First-principles data

β-ZrF<sub>4</sub> (100) surface, reaction Zr* + 4 F* + CH4(g) → Zr vacancy + ZrF3(CH3)(g) + HF(g) at a top Zr atom (originally bonded to 6 F), 1.54 nm² slab cell by r2SCAN+rVV10 (remark: this method missed its lab check on which materials etch) -> overall reaction energy, normalized per atom removed 5.84 eV
bare (0001) surface of α-Al<sub>2</sub>O<sub>3</sub>, reaction Al* + 3 HCl(g) + NH3(g) → Al vacancy holding 3 H + AlCl3(NH3)(g) at a top Al atom (originally bonded to 3 O), 1.37 nm² slab cell by r2SCAN+rVV10 (remark: not checked against measurements) -> overall reaction energy, normalized per atom removed -3.11 eV